Calculated properties

formula & symmetry & case & functional & remark & result \\
\hline
BaVSbO6 & P312, trigonal & - & PBEsol+DMFT & - & largest lasting moment of a d shell in the paramagnet 0.000 μB; largest instantaneous moment of a d shell 1.433 μB \\
NaAu3ZrTe4 & P-42m & -2.4% biaxial strain in the (100) plane & r2SCAN & - & volume 30 Å³/atom \\
bismuth ferrite & R-3c, rhombohedral & - & rSCAN & doubtful: it includes the strain energy of another functional's geometry & formation energy -1.4 eV/atom \\
ordered SrZr0.5Ti0.5O3 & P4/mmm, tetragonal & - & r2SCAN & - & onset of strong absorption (10 per μm) 3.579 eV; reflectance at 589 nm 15.56 %; refractive index at 589 nm 2.303; extinction coefficient at 589 nm 0.000; refractive index at 193 nm 2.346; extinction coefficient at 193 nm 0.832 \\